Calculated properties

According to rev-vdW-DF2, an ordered monolayer of the thiol C11H24S (R-SH → RS* + H*, R = undecyl, H* on a surface anion) on clean rutile SnO2(110) (Γ = 3.11 molecules nm⁻², 2/cell) (remark: not checked against measurements; sensitive to the slab's thickness) has a ΔE_rxn per molecule (vs uncoated surface + gas, negative if favourable) of -2.63 eV and an areal reaction energy ΔE/A (uncoated surface and gas as reference, ΔE < 0 favorable) of -8.2 eV/nm².
According to r²SCAN on HSE06 geometries, the B–Mg complex (B_{Ga}–Mg_{Ga}) in wurtzite GaN [P6_3mc, #186] (charge 0, spin 1/2, about C1 symmetry, nucleus: Mg with 4 N at 2.03 to 2.13 Å, part of the defect, 3.81 Å from the atom with the most spin) has an e²qQ/h for ²⁵Mg of 4.70 MHz and an atomic spin population (Voronoi partitioning) of 0.000 electrons.
At the transition-state theory with Eckart tunneling on ωB97M-V//ωB97X-D3(BJ) level, the gas-phase insertion MoHCp(CO)3 + SiH2 → Mo(SiH3)Cp(CO)3 (remark: this method missed its lab check on rates; a lower saddle may exist; one step's saddle wasn't found in DFT; overstated, as the saddle lies below the reactants; may be far slower at low pressure) shows a log10 of the high-pressure-limit rate constant (cm³ molecule⁻¹ s⁻¹) at 100 °C of -9.4, a log10 of the high-pressure-limit rate constant (cm³ molecule⁻¹ s⁻¹) at 200 °C of -9.4, a log10 of the high-pressure-limit rate constant (cm³ molecule⁻¹ s⁻¹) at 300 °C of -9.6 and a log10 of the high-pressure-limit rate constant (cm³ molecule⁻¹ s⁻¹) at 400 °C of -10.1.
According to RPBE, P diffusion along the Rh(111)/O-terminated α-quartz SiO2(0001) coincidence interface (domain-matched at 13:4 surface unit cells, 13.9° twist, SiO2 carrying strains of -1.5% and -1.5%) (remark: the same calculation in r2SCAN missed its lab check; an idealized interface; metastable, as the host can rebuild around the defect) has an energy barrier for P interstitial or interstitialcy migration along [-101] of 1.55 eV and an energy barrier for P interstitial or interstitialcy migration along [1-21] of 1.55 eV.
At the RPBE//rev-vdW-DF2 level, H loss from SiHCl3* to give SiCl3* and H* on the Si-terminated (110) facet of Mo3Si already carrying 5.9 I adatoms per nm² (periodic surface cell of 1.35 square nanometres) (remark: the barrier may be too high, as the path starts above the reactants' lowest state; the layer rearranges into a higher form than its reference, and a lower one may exist) shows a transition-state level on the energy profile, with the gas-phase reactant as zero of 2.88 eV.
According to r²SCAN+rVV10, layered hexagonal (held flat) AlN with Hf on 6.25% of the cation sites and compensating vacancies on 2.08% of the cation sites (clamped to the wurtzite phase's (0001) plane at +1% biaxial strain, one quasi-random Al44Hf3N48 cell) has an effective CN of Al of 3.7, a mean Al bond length of 1.851 angstrom, an effective CN of Hf of 4.5, a mean Hf bond length of 2.023 angstrom, an effective CN of N of 3.6 and a mean N bond length of 1.859 angstrom.
According to r²SCAN+rVV10, diamond(111), with one H on each top C atom, after replacing 18.3 H per nm² by Cl (0.88 nm² cell) (remark: a rebuilt layer, which a real surface needn't reach) has a ⟨q_Bader⟩, added Cl, CN_C = 1 of -0.22 e and an average Cl–C bond length of added Cl bonded to 1 C of 1.831 angstrom.
According to harmonic transition-state theory on r²SCAN+rVV10//rev-vdW-DF2, the decomposition of *CCHCHC(C)C to *CCHCHCC and *C on O-modified Ir(211) (O adatom coverage 3.7 nm⁻²) (periodic surface cell of 1.09 square nanometres) (remark: the same calculation in rev-vdW-DF2 missed its lab check on clean surfaces' barriers; the layer rearranges into a higher form than its reference, and a lower one may exist) has a lg(k_fwd/s⁻¹) at 200 °C of -1.1, a lg(k_fwd/s⁻¹) at 300 °C of 1.5, a lg(k_fwd/s⁻¹) at 400 °C of 3.3 and a lg(k_rev/s⁻¹) at 300 °C, site-normalised, unit coverages of -0.5.